First-principles data

compound; symmetry; method; result
Yb₂H₃Br; No. 164; SevenNet-0 (machine-learned potential); bulk modulus 38 GPa
Ga₃Fe₃Mn₂; No. 47; r²SCAN; net magnetization 1.69 μ_B/atom